Calculated properties

## CrBeLuO4 in Pnma, orthorhombic
r2SCAN meta-GGA results
compression modulus: 169 GPa

## calcite-type GaBO3
HSE06 hybrid DFT results
formation energy per atom: -2.23 eV/atom

## SrPbLuTaO6 in P21
r2SCAN with the gap of HSE06, with independent particles results
optical constant k of the film at 193 nm: 1.33
film n at 193 nm: 2.67

## Sc8O7 in Fm-3m, cubic, spin-orbit: if heavy
r2SCAN meta-GGA results
r2SCAN logarithmically averaged phonon energy ħω_log, with the spin-orbit coupling correction if any: 25.0 meV
r2SCAN London penetration depth λ_L in the clean limit, including any SOC correction: 83 nm
coherence length ξ of the defect-free superconductor: 4 nm
r2SCAN Fermi-surface spread of the superconducting gap Δ_k, including any spin-orbit correction: 20 %
electron–phonon coupling constant times mean square phonon energy (r2SCAN, including any spin–orbit correction): 1311 meV²

## SnPd5Si(001) in P4/mmm, tetragonal
r2SCAN meta-GGA results
γ_surf: 1.44 J m-2

## Ga2ZnSiSb4 in I-42m, tetragonal, carriers: both
PBEsol, with HSE06's band energies results
remark: not converged
μ_e (best axis, full e–ph matrix elements): 4500 cm²/(V s)
in-plane (basal) mobility of electrons in a uniaxial crystal: 4200 cm²/(V s)
c-axis electron mobility (tetragonal, trigonal or hexagonal): 4500 cm²/(V s)
product of the electron mobility and the 3/2 power of the relative DOS effective mass: 600 cm²/(V s)
electron transport relaxation time τ_e: 400 fs
ambipolar charge-carrier mobility (μ_amb): 1996 cm²/(V s)

## V2HfHgO8 in P-1, triclinic
r2SCAN+U results
volume: 11.3 A^3/atom

## wurtsalt ZrZnN2(01-13)
r2SCAN meta-GGA results
remark: may be polar
γ_surf: 1.64 J m-2